When hexagonal U3ScSb5 [P63/mcm, No. 193] is calculated with r2SCAN+rVV10, the net magnetic moment μ is 0.85 μ_B/atom. We ran r2SCAN+rVV10 on cubic Cs2RbScCl6 [Fm-3m, No. 225] and found that its Sc–Cl nearest-neighbor distance is 2.48 Å, its Rb–Cl nearest-neighbor distance is 3.04 Å and its Cs–Cl nearest-neighbor distance is 3.91 Å.